DFT results

With GGA-PBEsol, we obtain for Hf3TiO8 [Immm, #71] a Γ-point frequency of the computational cell's topmost phonon branch of 804.1 cm-1 and an E_mix (ref. TiO2 and HfO2, both P42/mnm) of 17.74 meV/atom. With WC, we obtain for a neutral Zn vacancy (site 1 of 6) in Zn2SSe [Cm] (36-atom cell, from the pure elements) a defect formation energy of 3.18 eV. Calculations on the (100) Co2NiSi6 surface [I4/mmm, #139] (d_slab = 7.5 Å) with r²SCAN yield a surface energy per unit area of 1.83 J m⁻². With WC, we obtain for the (11-20) MnCo surface [P-6m2, #187] (d_slab = 7.3 Å) (remark: doubtful: it includes the strain energy of another functional's geometry) a surface energy per unit area of 4.09 J m⁻². Calculations on the (001) surface of TiGeSi [C2/c] (4.3 Å film) with LDA (remark: doubtful: it includes the strain energy of another functional's geometry) yield a surface energy per unit area of 1.88 J m⁻². Calculations on a sheet of VOCl [Pmmn] (1 layer) with RPBE yield an electron work function of 5.15 eV. Calculations on Bi substituting for Si in TaSiC2 [P3m1] (1 in 9) with PET-MAD-S 1.6 (machine-learned potential) yield an energy of substitution of 3.70 eV. When HfTiO4 (orthorhombic, Pbcn) is measured, the optical gap is 3.42 eV (film, annealed, indirect allowed transition, XPS Hf:Ti 0.38:0.62, optical absorption). With HSE, we obtain for nitrogen at the oxygen position (site 1 of 4) in hafnium titanate [P21/m, #11] (1 out of 16) (remark: doubtful) a calculated largest gap near EF of 2.413 eV. Calculations on a 2D sheet of tantalum disulfide [R-3m, #166] (layer count 4) with LDA yield an average DOS within approximately ±0.2 eV of the Fermi level of 0.535 states/eV per atom. With MACE-MPA-0 (machine-learned potential), we obtain for the (11-20) NiAgAl2 surface [R3m, #160] (d_slab = 5.7 Å) a surface energy per unit area of 1.08 J m⁻². Calculations on the (001) germanium-I surface (H-terminated 5.8 Å slab) with GGA-PBE yield a film thickness t between the outermost non-hydrogen atom centers of 4.204 Å and a closest contact distance among atoms other than hydrogen of 2.466 Å. Calculations on Ba2LaTaO6 [C2/m, #12] with GGA-PBE yield a calculated Eg (direct) of 3.716 eV. In experiments on Mg0.5Zn0.5O (alloy), the band gap is 4.5 eV (film). With PBE+U, we obtain for the (100) MgZnO2 surface [Cmmm, #65] (d_slab = 15.7 Å) a calculated electronic band gap of 0.00 eV. Calculations on CoCu [P-6m2, #187] with LDA yield an average DOS within approximately ±0.4 eV of the Fermi level of 1.108 states/eV per atom, a near-EF spin polarization of -58.29 % and a largest atomic spin magnetic moment of 1.362 μB. Calculations on the (110) zinc-blende scandium nitride surface (d_slab = 6.8 Å) with r²SCAN yield a VBM depth below vacuum of 3.74 eV. With WC, we obtain for MoNi [P4/mmm, #123] (with +1.6% equibiaxial strain applied parallel to (001)) an average DOS within approximately ±0.4 eV of the Fermi level of 1.022 states/eV per atom.